| Formula | System | Method | Remark | Isotropic S-33 hyperfine coupling of the atom with the most spin (charge state +2) [MHz] |
|---|---|---|---|---|
| O vacancy with extra SH, near the a-SiO2/a-InGaZnO4 interface | 1.3 Å into the amorphous InGaZnO4 from interface 1 | HSE06 | one site in one model; the passivant doesn't stay bonded at the defect; this method missed its lab check | 23.7 |